Simulation summary

adsorbate-free TiN(100) paired with non-crystalline SiO2 bearing 4.1 OH per square nanometre, initial uptake of RuO4 after the inhibitor trimethoxy(propyl)silane (100 Pa; a layer with a one-molecule gap in each cell wherever it stays), at 10 Pa precursor
functional: transition-state theory on rev-vdW-DF2//r2SCAN+rVV10 (no better than guessing on published processes)
remark: this method missed its lab check on sticking probabilities; first steps on ideal surfaces, not a film's selectivity; one patch of a glass that a learned potential made; the limits are for a further step that takes 1 s or no time; the slab has a lower form; this approach missed its lab check on selectivity; uptake on TiN(100) may be too high
lower limit of log10 of the uptake rate on TiN(100) over that on SiO2 (150 °C): 12.2
lower limit of log10 of the uptake rate on TiN(100) over that on SiO2 (250 °C): 10.7
lower limit of log10 of the uptake rate on TiN(100) over that on SiO2 (350 °C): 9.6
upper limit of log10 of the uptake rate on TiN(100) over that on SiO2 (150 °C): 24.7
upper limit of log10 of the uptake rate on TiN(100) over that on SiO2 (250 °C): 23.1
upper limit of log10 of the uptake rate on TiN(100) over that on SiO2 (350 °C): 21.9